Simulation summary

V_O + 2 H near the amorphous SiO2/amorphous InGaZnO4 interface, model 2, a-SiO2 side of interface 2, d = 5.7 Å by HISS (remark: one site in one model; includes a wider rearrangement of the stack; the passivant doesn't stay bonded at the defect; an unsure charge correction; its depth differs with its charge; not checked against measurements) -> total detachment energy of 2 H to free atoms, Fermi level at the valence band edge of amorphous InGaZnO4 9.60 eV, E_bind(2 H) referenced to free atoms, positive for binding, at EF = midgap of a-InGaZnO4 6.05 eV
an O vacancy with added 2 H near the interface of orthorhombic Hf0.5Zr0.5O2(100) on amorphous SiO2, 1.9 Å into the amorphous SiO2 from interface 1 by DFT (r2SCAN) (remark: one site in one model; the defect moves or rebonds away from this site; a nearby site is lower; a lower state of another sort isn't counted; the passivant doesn't stay bonded at the defect; not checked against measurements) -> passivation energy gain relative to 2 free H atoms (positive = bound), for charge +2 both with and without the added atoms 7.43 eV, binding energy (positive if bound) relative to 2 free H atoms (Fermi level at the VBM of orthorhombic Hf0.5Zr0.5O2) 9.49 eV